Calculated properties

Crystal & Symmetry & Method & Formation enthalpy [eV per atom] \\
\hline
MgNi₄Al₃ & R3̄m & r2SCAN meta-GGA & -0.54 \\
Mg₄TeSe₂S & R3̄m & r²SCAN+rVV10 & -1.36 \\